First-principles data

crystal & space group & theory & Voigt-Reuss-Hill Poisson ratio ν$_{VRH}$ \\
\hline
Ag$_3$OI & Pm-3m & DFT-PBEsol & 0.480 \\